Calculated properties

Zr3Te [Amm2], partner: sapphire(0001) / r²SCAN+rVV10 / Wad on sapphire(0001) (r²SCAN+rVV10) 0.34 J/m² / Wad/W_coh on α-Al2O3(0001) (r2SCAN+rVV10) 0.31
orthorhombic Ti₃P [Pnma], partner: sapphire(0001) / r²SCAN+rVV10 / Wad on sapphire(0001) (r²SCAN+rVV10) 2.67 J/m² / Wad/W_coh on α-Al2O3(0001) (r2SCAN+rVV10) 0.52